DFT results

free-standing hexagonal BN monolayer with one B atom replaced by Ga by HSE06 (remark: depends on the cell's size; not checked against measurements) => formation energy in the 0 charge state from solid Ga and α-B 4.32 eV
Ge on In's site beside a vacancy of Se in free-standing monolayer InSe by HSE06 (remark: a lower bound, as the guest's own compounds aren't counted; not checked against measurements) => E_form of the neutral defect, In-rich, Ge reference: diamond-structure bulk 2.32 eV, E_form of the neutral defect, Se-rich, Ge reference: diamond-structure bulk 2.32 eV
Ti substituting for Te in free-standing monolayer 2H-MoTe2 by rev-vdW-DF2 (remark: a lower bound, as the guest's own compounds aren't counted; not checked against measurements) => neutral-state formation energy at Mo-rich chemical potentials, with hexagonal close-packed titanium as the Ti source 1.71 eV, neutral-state formation energy at Te-rich chemical potentials, with hexagonal close-packed titanium as the Ti source 1.98 eV
H substituting for S in free-standing monolayer 2H-MoS2 by r²SCAN+rVV10 (remark: a lower bound, as the guest's own compounds aren't counted; not checked against measurements) => E^f(q = 0) at the Mo-rich limit, H chemical potential set by gaseous H2 1.22 eV, E^f(q = 0) at the S-rich limit, H chemical potential set by gaseous H2 2.61 eV